Computed values

orthorhombic antipolar HfO₂ (space group No. 61, Pbca) containing holmium on 18.8% of its cation sites and charge-balancing oxygen vacancies on 4.69% of its O sites, stress-free, one quasi-random Hf26Ho6O61 cell
functional: r2SCAN+rVV10
remark: a more distorted form of the stress-free antipolar phase is lower
effective coordination number of Ho: 6.6
mean bond length of Ho: 2.282 Å
effective coordination number of Hf: 6.5
mean bond length of Hf: 2.124 Å
effective coordination number of O: 3.4
mean bond length of O: 2.143 Å